Computed values

| crystal | case | functional | remark | Si IAO charge (ground state) [e] |
|---|---|---|---|---|
| SiO2 on Si(001) under 1.5% biaxial tension | Si atom (bonded to 2 O at 1.65 Å and 2 Si at 2.31 to 2.37 Å; 0.6 Å into the amorphous SiO2 from the interface) in a stack | hybrid DFT (HSE06) | one small model of the interface | 1.04 |